Simulation summary

Task: estimate the B3LYP-D4/C-PCM with no outer waters result for [WF(OH)<sub>4</sub>(H<sub>2</sub>O)]⁻(aq) (octahedral, triplet).
Answer: highest harmonic frequency 3818 1/cm

Task: estimate the B3LYP-D4/C-PCM with no outer waters result for aqueous [Cu(C9H6NO)(H2O)4]⁺ (octahedral, doublet, ligand bound by 1 phenolic O and 1 ring N; ligand, in any protonation state: 8-hydroxyquinolinate).
Answer: highest harmonic frequency 3846 1/cm

Q: What does B3LYP-D4/C-PCM with no outer waters give for the aqueous species Ga(C<sub>6</sub>H<sub>15</sub>NO<sub>3</sub>)(H<sub>2</sub>O)<sub>5</sub>³⁺ (octahedral, singlet, ligand bound by 1 alcohol O, protonated at alcohol O ×2 and amine N; ligand, in any protonation state: triethanolamine)?
A: The highest harmonic frequency is 3797 1/cm.

Q: What does B3LYP-D4/C-PCM with no outer waters give for [Cu(C<sub>4</sub>H<sub>4</sub>O<sub>4</sub>)(H<sub>2</sub>O)]⁻(aq) (distorted T-shaped, singlet, ligand bound by 2 carboxyl O; ligand, in any protonation state: succinate)?
A: The highest harmonic frequency is 3822 1/cm.